DFT results

crystal  symmetry  system  method  result
Cd2Be3STe4  R3m  -  DFT (PBEsol)  hole effective mass mh* harmonically averaged over directions 0.367 mₑ; polycrystalline shear modulus in the Voigt-Reuss-Hill approximation 26.29 GPa; E_Hill 67.95 GPa; stiffness matrix element C11 90.75 GPa; stiffness matrix element C12 33.21 GPa
Ta3TeS  Cmcm  -  r2SCAN+D3(BJ)  heat of formation -0.55 eV atom⁻¹
Ga3Al2N2As3  I-4m2  -  PET-MAD-S 1.6 (machine-learned potential)  frequency of the lowest Γ-point optical mode (negative values denote imaginary frequencies) 65.29 1/cm
CaCu4In  F-43m  uniaxially strained by -1.5% along [001]  v2-sregTM  DOS within ~0.2 eV of EF 0.467 states/eV per atom